Q: What does r2SCAN give for NaHfON (R-3m)?
A: The E_f is -2.2 eV per atom.

Task: estimate the r2SCAN result for tetragonal intermetallic HfAuAl (P4₁22).
Answer: E_f -0.6 eV per atom

Task: estimate the r²SCAN+rVV10 result for cubic PdGeSe (F-43m).
Answer: E_f -0.2 eV per atom

Task: estimate the r²SCAN+U result for trigonal NaMgMoF₆ (sodium magnesium molybdenum fluoride) (P-31c).
Answer: E_f -3.2 eV per atom

Q: What does r2SCAN give for tetragonal TaLiTeO₆ (P-42₁m)?
A: The E_f is -2.0 eV per atom.

Task: estimate the r2SCAN result for monoclinic CdAu₂O₂ (cadmium gold oxide) (C2/c).
Answer: E_f -0.4 eV per atom

Q: What does r²SCAN+U+rVV10 give for monoclinic Co₄RhO₁₀H₅ (P2₁)?
A: The E_f is -1.1 eV per atom.

Q: What does r2SCAN give for trigonal TlMn₂SbTe (P3m1)?
A: The E_f is -0.3 eV per atom.

Q: What does r2SCAN give for orthorhombic ScCoSb (scandium cobalt antimonide) (Pnma) (non-spin-polarized)?
A: The E_f is -0.6 eV per atom.

Task: estimate the r2SCAN result for orthorhombic BeGeN₂ (Pca2₁).
Answer: E_f -0.8 eV per atom

Q: What does r2SCAN give for rhombohedral intermetallic Li₅HgTl (R3m)?
A: The E_f is -0.3 eV per atom.

Q: What does r²SCAN+U+rVV10 give for MgTiSeCl3 (P3m1)?
A: The E_f is -1.8 eV per atom.

Task: estimate the r²SCAN+U result for Na3VF6 (P21/c).
Answer: E_f -3.1 eV per atom

Q: What does r2SCAN give for orthorhombic KGeH₃ (Pnma)?
A: The E_f is -0.2 eV per atom.

Q: What does r2SCAN give for hexagonal intermetallic K₂BaTl₆ (P6₃/m)?
A: The E_f is -0.3 eV per atom.

Task: estimate the r²SCAN+U result for KPdCrF6 (P4/nmm).
Answer: E_f -2.5 eV per atom

Q: What does PBE give for tetragonal intermetallic MnFePt₂ (P4/mmm)?
A: The E_f is -0.3 eV per atom.

Q: What does PBE give for trigonal SrTc₂O₈ (strontium technetium oxide) (P-3m1)?
A: The E_f is -1.9 eV per atom.

Q: What does r²SCAN+U give for monoclinic Cr₂O₅ (chromium oxide) (C2/c)?
A: The E_f is -1.7 eV per atom.

Q: What does PBE give for orthorhombic KBi₂CuS₄ (potassium bismuth copper sulfide) (Cmc2₁)?
A: The E_f is -0.6 eV per atom.

Task: estimate the r2SCAN result for cubic TlP (thallium phosphide) (F-43m).
Answer: E_f 0.1 eV per atom

When NbSi2 (P6222) is measured, the formation enthalpy is -32.1 kcal/mol (298 K).
Task: estimate the r2SCAN result for hexagonal NbSi₂.
Answer: E_f -0.5 eV per atom

Q: What does r2SCAN give for orthorhombic EuNi₅H₄ (europium nickel hydride) (Cmmm)?
A: The E_f is -0.2 eV per atom.

Q: What does HSE06 give for rhombohedral NiCoPt₂O₆ (nickel cobalt platinum oxide) (R3)?
A: The E_f is -0.9 eV per atom.

Q: What does r2SCAN give for orthorhombic Na₃FeP₂ (sodium iron phosphide) (Ibam)?
A: The E_f is -0.5 eV per atom.

Task: estimate the r²SCAN+rVV10 result for trigonal Li₃Cr₃V₂S₈ (lithium chromium vanadium sulfide) (P-3m1).
Answer: E_f -1.3 eV per atom

Q: What does r2SCAN give for rhombohedral intermetallic ZrNbIr₂Sn₂ (R3m)?
A: The E_f is -0.7 eV per atom.

Task: estimate the r²SCAN+rVV10 result for orthorhombic Tl₂Au₄Se₃ (thallium gold selenide) (Pmmn).
Answer: E_f -0.2 eV per atom

Task: estimate the r²SCAN+rVV10 result for Pd3Hg4Pb3 (Im-3m).
Answer: E_f -0.1 eV per atom

Q: What does HSEsol give for Cs2PtSb2 (Cmcm)?
A: The E_f is -0.4 eV per atom.

Q: What does PBE give for orthorhombic Cs₂SiAs₂ (Ibam)?
A: The E_f is -0.5 eV per atom.

Task: estimate the r2SCAN result for orthorhombic KCuThS₃ (potassium copper thorium sulfide) (Cmcm).
Answer: E_f -1.7 eV per atom